Simulation summary

compound, space group, system, theory, remark, surface energy γ [J m-2]
orthorhombic Zr3P(011) surface, Pnma, -, DFT (PBEsol), -, 2.02
Zr2Te, P-62m, (10-11) surface, DFT (r2SCAN), -, 0.97
orthorhombic Be2Ni3Zr(110) surface, Cmmm, spin polarization neglected, DFT (LDA), -, 2.58
trigonal Nb2YK2CsO8(01-12) surface, P-3, -, DFT (r2SCAN), -, 0.47
Hf6NiAlSb, P-6, "(20-21) surface, no spin", DFT (r2SCAN), -, 1.97
cubic Ga8As7N(331) surface, F-43m, -, DFT (r2SCAN), -, 0.78
T2-Ta5SiB2(102) surface, I4/mcm, -, DFT (r2SCAN), -, 3.15
triclinic W9Nb(12-2) surface, P-1, -, DFT (r2SCAN), -, 3.44
tetragonal ZrHf3YCa2LiO12(110) surface, P4_1, -, DFT (r2SCAN), -, 1.45
hexagonal IrMgY(20-21) surface, P-62m, -, DFT (r2SCAN), -, 1.33
tetragonal Ga5Mn2(310) surface, P4/mbm, -, DFT (r2SCAN), -, 0.99
monoclinic Ga6Mo3Nb5Lu4C6(133) surface, Cm, -, DFT (PBEsol), -, 2.03
NaCl-type PaN(111) surface, -, -, DFT (r2SCAN), -, 2.23
tetragonal Ir15Ta3Er2(113) surface, P4/mmm, -, DFT (r2SCAN), -, 2.81
tetragonal Ti3P(301) surface, I-4, -, DFT (r2SCAN), -, 2.22
hexagonal GaW2Zr3C4(21-30) surface, P6_3/mmc, -, DFT (r2SCAN), -, 2.39
hexagonal Ni2Ta3Th(10-11) surface, P6/mmm, spin polarization neglected, DFT (r2SCAN), perhaps lowered by a distortion, 2.10
orthorhombic Tl2Ge2O7(013) surface, Imma, -, DFT (r2SCAN), may be polar, 1.07
orthorhombic Pd3P(021) surface, Pnma, -, DFT (r2SCAN), -, 1.32
tetragonal Be5ZnLiBO8(112) surface, P-42m, -, DFT (r2SCAN), -, 1.94
tetragonal Bi3Sc6Na(001) surface, P4mm, -, r2SCAN+rVV10, -, 0.64
monoclinic AlScYLaO6(010) surface, P2_1, -, DFT (r2SCAN), -, 1.41
orthorhombic SnIn2MgN4(100) surface, Pmn2_1, -, DFT (r2SCAN), -, 1.65
CsMgNbO4, F-43m, (311) surface, DFT (r2SCAN), -, 0.67